According to MACE-MPA-0 (machine-learned potential), the NbYO4(100) surface (P21, No. 4) (10.4 Å film) has a surface energy of 0.8 J/m².

At the PBE+D3(BJ) level, a sheet of BiSbSeTe2 (R3m) (2 layers) (remark: doubtful) shows an ionization energy of 4.8 eV.

At the MS2 level, Bi2SbSe3 (P-3m1, No. 164) shows a density of states within about 0.4 eV of the Fermi level of 0.514 states/eV per atom.

At the AM05 level, ScY3O6 (R3, No. 146) shows a volume of 14 Å³ per atom.